Computed values

1. a free-standing (011) film of 6 cation layers cut from polar orthorhombic (Pca21) ZrO2, polar axis c, with 1 × (F⁻ added on the positive face and O replaced by F on the negative face) per 38 Å² cell: LDA on r2SCAN+rVV10 geometries (remark: not checked against measurements; rough, as the bare film leaves this phase) energy change from the bare film (per pair of charges put on the faces, taking up HF and giving off H2O, negative if favorable) -1.633 eV
2. freestanding (100)-oriented tetragonal Hf0.5Zr0.5O2 (P42/nmc) thin film with a thickness of 8 cation layers, Miller indices referred to a 3.6 × 3.6 × 5.2 Å cell, alternating Hf and Zr planes, 2 H2O adsorbed per 37 Å² cell on each surface: one-shot HSE06 on r2SCAN+rVV10 orbitals and geometries (remark: the same calculation in r2SCAN+rVV10 missed its lab check; rough, as the bare film leaves this phase) energy change from the bare film (per H2O taken up, negative if favorable) -1.202 eV